First-principles data

- Na₂InAlSn₄ (C2): r2SCAN calculated density 4.77 g/cc, energy relative to competing phases 8 meV per atom, cohesive energy (E_coh) 2.83 eV/atom
- MgCdZn₂Te₄ (I4̄2m): r2SCAN+rVV10 calculated density 5.18 g/cc, energy relative to competing phases 16 meV per atom, cohesive energy (E_coh) 2.69 eV/atom